DFT results

Formula	Space group	System	Functional	Remark	Result	expt.
CdSiNSb	P3m1	(11-20) surface, 5.9 Å film	DFT (LDA)	doubtful: it includes the strain energy of another functional's geometry	surface energy γ 0.6 J/m²	-
TaN	-	slab cut parallel to the (11-20) plane, approximately 9 Å thick, with V on the outermost Ta sites	DFT-PBE	-	average DOS within approximately ±0.2 eV of the Fermi level 0.309 states/eV per atom; spin polarization around the Fermi energy 2.47 %; highest spin magnetic moment among all atomic sites 1.258 μ_B	-
In2PAs	I-42d	-	PBE+D3(BJ)	-	computed min. direct gap 0.318 eV	-
Na2TeO3	Pma2	(100) surface, 5.3 Å film	DFT (r2SCAN)	-	E$_{vac}$ − E$_{CBM}$ 0.9 eV	-
Na$_{3}$AsS$_{4}$	P-42$_{1}$c, No. 114	-	DFT-PBEsol	-	directional harmonic mean hole mass ⟨1/m$_{h}$*⟩⁻¹ 0.943 m_0; Hill-averaged shear modulus G$_{H}$ 8.17 GPa; modulus of elasticity (Hill average) 22.14 GPa; C11 48.63 GPa; C12 12.53 GPa; C13 15.96 GPa	-
YGa$_{2}$	P6/mmm, No. 191	(11-20)-oriented surface, slab thickness = 6.3 Å	DFT-PBE	-	electron work function 4.2 eV	-
Ag$_{2}$TiWO$_{6}$	R3, No. 146	-	MS2	-	E$_{f}$ -1.7 eV per atom	-
Ni$_{2}$GeSi	Pmn2$_{1}$, No. 31	(100)-oriented surface, slab thickness = 6.8 Å	DFT-PBE	-	average DOS within approximately ±0.2 eV of the Fermi level 0.459 states/eV per atom	-
rock-salt PbSe	Fm-3m	(110) surface, 8.8 Å film	hybrid DFT (HSE06)	-	computed min. direct gap 1.794 eV	bulk PbSe (rocksalt, Fm-3m): smallest direct gap = 0.29 eV (300 K, direct)
TiO2	P42/nmc	-	DFT-PBE	-	largest normal-mode wavenumber at the simulation cell's Brillouin-zone center 740.8 cm^-1	-
W2Mo	Cmme	-	DFT (LDA)	-	average DOS within approximately ±0.2 eV of the Fermi level 0.537 states/eV per atom	-
GaBP$_{2}$	P3m1, No. 156	(11-20)-oriented surface, slab thickness = 5.2 Å	HSE06@PBE	-	computed min. direct gap 1.069 eV	-
InGaAl2S6	R3	-	DFT-PBEsol	-	electron effective mass m* 0.15 m_0	-
type-VIII clathrate Si	-	Ga$_\text{Si}$ (site 2 of 4), 1 of 46 replaced	PBE0	-	computed widest DOS gap near the Fermi level E$_{F}$ 1.400 eV; computed HOMO-LUMO gap 0.926 eV; net spin magnetization integrated over the cell 1 μ_B; highest spin magnetic moment among all atomic sites 0.110 μ_B	undoped Si (phase not stated): band gap = 1.12 eV (indirect, intrinsic)
SrLa	P-6m2, No. 187	(11-20)-oriented surface, slab thickness = 3.9 Å	DFT-PBEsol	-	average DOS within approximately ±0.2 eV of the Fermi level 2.361 states/eV per atom	-
Ga$_{4}$AlP$_{2}$As$_{3}$	I-4m2, No. 119	(100)-oriented surface, slab thickness = 5.9 Å	DFT (r2SCAN)	-	computed min. direct gap 0.955 eV	-